Computed values

Compound; Case; Theory; B–O(leaving group) Wiberg bond index; Intrinsic atomic orbital partial charge on the central boron atom [e]; IAO charge on the leaving O [e]
third transition state in the aqueous cleavage of the B-O bond of BF2-OSi(OH)3 (a cluster model of borosilicate glass) by OH⁻ with N(CH3)4⁺; "3 further explicit waters, etchant at 1 mol/L, its parts already together, associative path; at this point: B-O breaks"; ωB97M-V/SMD//B3LYP-D4; 0.33; 0.97; -0.83